Within r²SCAN on r²SCAN+rVV10 geometries, a surface Mo atom (bonded to 10 Mo, and to C of the adsorbate; level with the adsorbate-free surface's top heavy atom; one of 2 alike) beside intact adsorbed aniline on pristine molybdenum (110) substrate (θ = 0.89 nm⁻²) is found to have a Bader charge of Mo (ground state) of 0.10 e, a Bader charge of Mo (with the core hole, counting its charge) of -0.35 e and a range of the initial-state Mo 3d5/2 shifts over the like atoms (highest less lowest) of 0.12 eV.
Within PBEsol on r²SCAN+rVV10 geometries, the 5-cation-layer free-standing (111) slab of cubic P-43m HfO2 (each surface carrying 1 added HF per 44 Å²) (remark: not checked against measurements; the film left that phase as it relaxed, and what it became depends on the search; the bare film was held to its symmetry) is found to have an energy change from the bare film (per HF taken up, negative if favorable) of -2.341 eV.
Within r²SCAN ΔSCF on r²SCAN+rVV10 geometries, a C atom (bonded to 3 H and C) of intact adsorbed Pt(MeCp)Me3 on O(2×2)/Ru(0001) surface with hcp-site O at 1/4 ML coverage (θ = 0.99 nm⁻²) (remark: its lab check passed, but had no case like this; partly dissociated, with a bond stretched by over 18%) is found to have a core-level C 1s binding energy (from the Fermi level, calibrated to one measured line) of 284.94 eV.
The reaction Zr(acac)3* + F* → Zr vacancy + ZrF(acac)3(g) at a top Zr atom (originally bonded to 6 F) on β-ZrF4(-111) surface (1.80 nm^2 surface supercell) was studied in HSE06-D3(BJ)//r²SCAN+rVV10 (remark: not checked against measurements), where its desorption energy of the etch product equals 2.69 eV.
Within r2SCAN, an O atom (bonded to 3 Ga; 2.84 Å from the defect) at interstitial H (charge -1; as H on metal; nearest metals Ga at 1.6 Å, Ga at 2.1 Å, Ga at 2.8 Å, Ga at 2.8 Å and Ga at 3.5 Å) in Ga2O3 (amorphous) (remark: not checked against measurements; a learned potential made the glass; usually not the lowest form at this charge; without the cell's charged background, about 0.2 eV higher per unit of positive charge; with the core hole its sign may differ) is found to have an initial-state O 1s binding-energy shift (relative to its element's mean in the defect-free film) of -0.48 eV and an initial-state O 1s binding-energy shift (relative to the same atom without the defect) of -0.07 eV.
Within RPBE//rev-vdW-DF2, NO adsorbed on N-terminated ε-TaN(10-11) (remark: the same calculation in rev-vdW-DF2 missed its lab check on binding energies) is found to have a harmonic free energy of adsorption at 10 Pa (200 °C) of -2.32 eV, a harmonic free energy of adsorption at 10 Pa (300 °C) of -2.06 eV and a harmonic free energy of adsorption at 10 Pa (400 °C) of -1.80 eV.
Within LAK on r²SCAN geometries, an O atom (bonded to 1 Ga and 3 Zn; 2.94 Å from the defect) at an O vacancy holding one H (charge -1; as H on metal; the missing O was bonded to 1 In, 1 Ga and 1 Zn; nearest metals In at 1.6 Å, Ga at 1.7 Å, Zn at 2.5 Å, Zn at 2.7 Å and Ga at 3.7 Å) in InGaZnO4 (amorphous) (remark: such values missed their lab check; a learned potential made the glass; metals trap two of the electrons, and in HSE06 such forms are almost never as stable as charge +1) is found to have a quadrupole coupling C_Q of ¹⁷O of -2.02 MHz.
Within r²SCAN on r²SCAN+rVV10 geometries, the reaction Si-CH3 + H2 → Si-H + CH4 of one molecule with one Si-CH3 bond in low-k organosilicate glass (SiCOH) with a 1:3 CH3:Si ratio (Si30C10O55H30 supercell) (attack on Si bonded to 3 O and 1 C, cleaving one typical 1.83 Å bond to C that carries 3 H and 1 Si, at 109°, 111° and 113° to that bond) (remark: not checked against measurements; the glass is a bond-switching model) is found to have an energy of the molecule beside the bond before it reacts (relative to the free gas and the empty glass) of 0.02 eV.
Within r²SCAN on r²SCAN+rVV10 geometries, a surface N atom (bonded to H and 3 Al; level with the adsorbate-free surface's top heavy atom) beside reacted iPrOH (split into C3H7O (on Al) and H (on N)) on bare AlN(10-10) (coverage 1.08 per nm²) (remark: other products may be lower) is found to have a Bader charge of N (ground state) of -2.04 e and a Bader charge of N (with the core hole, counting its charge) of -1.60 e.
Tricarbonyl(trimethylenemethane)ruthenium adsorbed on a full inhibitor layer of bis(dimethylamino)dimethylsilane (bound by SiMe2(NMe2)2 + H* → SiC4H12N* + C2H7N; 1.8 per nm²) on amorphous Al2O3 with 7.2 OH per nm² (1.11 nm² cell) was studied in transition-state theory on HSE06-D3(BJ)//r²SCAN+rVV10 (remark: not checked against measurements; one patch of a glass that a learned potential made; the slab has a lower form; with estimated vibrations), where its log10 of the rate constant of molecular desorption in s⁻¹ (150 °C) equals 12.1.
The etch step (*Si)(*SiH)SiCl2 + Cl2(g) → (*SiH)SiCl3 + *SiCl (Cl2 breaking the Si-Si back bond; once the site has reacted with 1 HCl) on Si(110):H (1 H per top Si) (supercell cross-section 1.25 nm²) was studied in rev-vdW-DF2//r²SCAN+rVV10 (remark: not checked against measurements), where its adsorption energy before reaction (negative if bound) equals -0.26 eV and its reaction energy (from the separated reactants to the product) equals -4.02 eV.
C on Se's site in cristobalite-like GeSe2 (I-42d) was studied in HSE06 (remark: a further charge may be stable), where its highest stable charge equals 0.00 e and its lowest stable charge equals -2 e.
Within PBEsol on HSE06 geometries, carbon replacing silicon in alpha-quartz silica (charge -1, spin 1/2, about C1 symmetry, nucleus: Si with 4 O at 1.60 to 1.63 Å, 2.9 Å from the atom with the most spin) (remark: this charge is never the stable one; the isotropic part lacks core polarization) is found to have an isotropic ²⁹Si hyperfine coupling a of -73.6 MHz and an axial ²⁹Si hyperfine coupling b (A∥ = a + 2b) of -4.33 MHz.
Within rev-vdW-DF2, Zn(C2H5)F on the (111) surface of iridium (remark: this method missed its lab check; some starts fell apart, so it may be short-lived) is found to have an adsorption energy (negative if bound) of -1.33 eV and a formation energy (against Zn(s), CH4(g), HF(g) and H2(g)) of 0.44 eV.
Within r²SCAN molecular dynamics, the Si recoil in ordered Si0.5Ge0.5 (F-43m, no. 216) (primary knock-on atom with 4 bonds to Ge, directed along [-1 -0.72 0.65], 11° from head-on with a bonded neighbor, aimed 0.5 Å wide of the Ge atom 2.4 Å ahead, 144-atom system at 0 K) (remark: not checked against measurements; from the kinematics of one head-on collision with a free atom) is found to have a minimum H ion energy to give the threshold recoil (for any lasting damage) of 147 eV, a minimum He ion energy to give the threshold recoil (for any lasting damage) of 45.1 eV, a minimum B ion energy to give the threshold recoil (for any lasting damage) of 24.5 eV, a minimum F ion energy to give the threshold recoil (for any lasting damage) of 20.5 eV, a minimum Ar ion energy to give the threshold recoil (for any lasting damage) of 20.3 eV and a minimum As ion energy to give the threshold recoil (for any lasting damage) of 24.8 eV.
the splitting of the silicon model compound Si(SiH3)3-SiH3 at the Si-Si bond by the F⁻ anion in water (1 M etchant, +3 explicit H2O, direct reaction, no adduct formed) was studied in r²SCAN-D4/SMD//B3LYP-D4 (remark: this method missed its lab check; the change with temperature is unreliable), where its log10 of the Eyring rate per bond in s⁻¹ (80 °C, 1 mol/L of etchant) equals -8.3.
Within harmonic transition-state theory on r²SCAN+rVV10//rev-vdW-DF2, CHCHCHCHCHCH(a) → 2 CHCHCH(a) over Cu(111) (remark: the same calculation in rev-vdW-DF2 missed its lab check on barriers) is found to have a log10 of the forward rate constant in s⁻¹ (200 °C) of -2.8, a log10 of the forward rate constant in s⁻¹ (300 °C) of 0.0, a log10 of the forward rate constant in s⁻¹ (400 °C) of 2.0 and a log10 of the backward rate constant in s⁻¹ (300 °C, per site at unit coverages) of 8.2.
A self-supporting film (orientation (100), thickness 3.1 nm) of cobalt disilicide (Fm-3m, no. 225) (23 atomic planes thick, silicon outermost on each side) was studied in r2SCAN (remark: this method missed its lab check on elements' work functions), where its work function equals 4.81 eV.
Within LAK + Boltzmann transport, hcp ruthenium (10-10) surface beneath a thin melt-quenched layer of Si3N4 (coverage 46 atoms/nm², average of 2 configurations, top two substrate layers 0.78 Å apart as cut, 92 Å² surface cell) (remark: the same calculation in r2SCAN missed its lab check; a learned potential made the layer) is found to have a diffuseness 1 - p of electron scattering (share of drift momentum lost, 0 if specular) of 0.805, an added resistivity times thickness per surface of a thick film (averaged over current directions) of 5.44 μΩ cm nm, an added resistivity times thickness per surface of a thick film (current along [1-210]) of 7.26 μΩ cm nm and an added resistivity times thickness per surface of a thick film (current along [0001]) of 3.63 μΩ cm nm.
the gas-phase dissociation AlMe2(SH)⁻ → AlMe(SH)⁻ + CH3 was studied in ωB97M-V//ωB97X-D3(BJ) (remark: not checked against measurements), where its dissociation energy at 0 K equals 2.19 eV.
Within PBEsol on r²SCAN geometries, an extra Cu atom in amorphous HfO2 (charge +1, mean over cells) (remark: not checked against measurements; a learned potential made the glass; a lower path may be missing) is found to have a barrier to migrate 10 Å from its lowest site of 2.04 eV.
HfO2 (polar orthorhombic Pca2₁) doped with B on 12.5% of the cation sublattice and charge-balanced by vacancies on 3.12% of O sites (cell relaxed to zero stress, single Hf28B4O62 SQS, all units switched together through Pbcm, oxygen penetrating the cation planes) was studied in LDA (remark: the same calculation in r2SCAN+rVV10 missed its lab check; real films switch at far lower fields), where its intrinsic coercive field from the path's steepest slope (forward) equals 40.4 MV/cm and its intrinsic coercive field from the path's steepest slope (backward) equals 47.5 MV/cm.
Within RPBE//rev-vdW-DF2, the reaction Cu(acac)2* → Cu(CH3C(O)CHC(CH2)O)(acac)* + H* on Al-terminated θ-CuAl2(001) precovered with 1.1 acac per nm² (1.83 nm² cell, acac: acetylacetonate) (remark: the clean surface's value is doubtful) is found to have an energy of the transition state less that on the clean surface, both relative to the gas of 0.53 eV.
Within harmonic transition-state theory on r²SCAN+rVV10//rev-vdW-DF2, the reaction CHCHC* → CHCC* + H* on Al-terminated Al3Ti(110) (remark: the same calculation in rev-vdW-DF2 missed its lab check on barriers; the surface itself rearranges; the saddle is mainly another motion than the bond's breaking) is found to have a log10 of the forward rate constant in s⁻¹ (200 °C) of -1.0, a log10 of the forward rate constant in s⁻¹ (300 °C) of 1.4, a log10 of the forward rate constant in s⁻¹ (400 °C) of 3.2 and a log10 of the backward rate constant in s⁻¹ (300 °C, per site at unit coverages) of 2.6.